{"compound": "trigonal V6C5", "system": "(10-10)-oriented surface, top layer V2C5, then 4 V", "method": "r2SCAN", "work function [eV]": 3.85}
{"compound": "Dy-123 (Ba2DyCu3O7)", "system": "(001)-oriented surface, top layer Cu, then 2 O", "method": "r2SCAN", "work function [eV]": 5.72}
{"compound": "La3MgBi5", "space_group": "P63/mcm, #193", "system": "(10-10)-oriented surface, top layer La, then Bi", "method": "r²SCAN+rVV10", "work function [eV]": 3.90}
{"compound": "Y2Cu3Ga4Al", "space_group": "P-4m2, #115", "system": "(112)-oriented surface, top layer CuGa, then Y2CuGa2Al", "method": "r2SCAN", "work function [eV]": 4.06}
{"compound": "Sc3Si5", "space_group": "Fdd2, #43", "system": "(101)-oriented surface, top layer Si, then 2 Si", "method": "r2SCAN", "work function [eV]": 4.30}
{"compound": "YCuP2", "space_group": "P4/nmm, #129", "system": "(100)-oriented surface, top layer YCuP2, then YCuP2", "method": "r2SCAN", "work function [eV]": 3.99}
{"compound": "Sr2FeMoO6", "space_group": "I4/m", "system": "(001) surface, ending in Sr2O2 over FeMoO4", "method": "r2SCAN", "work function [eV]": 1.83}
{"compound": "LaIrAs", "space_group": "I41md", "system": "(001) surface, ending in half a plane of La over Ir", "method": "r2SCAN", "work function [eV]": 2.46}
{"compound": "Fe5Ga", "space_group": "Cmmm", "system": "(001) surface, ending in Fe2Ga over 3 Fe", "method": "r2SCAN", "work function [eV]": 3.99}
{"compound": "Ce5C6Br3", "space_group": "C2/m, #12", "system": "(20-1)-oriented surface, top layer Br, then Br", "method": "r2SCAN", "work function [eV]": 4.31}
{"compound": "Li3Pd", "space_group": "Fm-3m, #225", "system": "(110)-oriented surface, top layer Li3Pd, then Li3Pd", "method": "r2SCAN", "work function [eV]": 3.20}
{"compound": "AgNTe2", "space_group": "Cmmm, #65", "system": "(110)-oriented surface, top layer half a layer of Te, then Ag, pattern: 1 of 2 that end so", "method": "r²SCAN+rVV10", "work function [eV]": 4.42}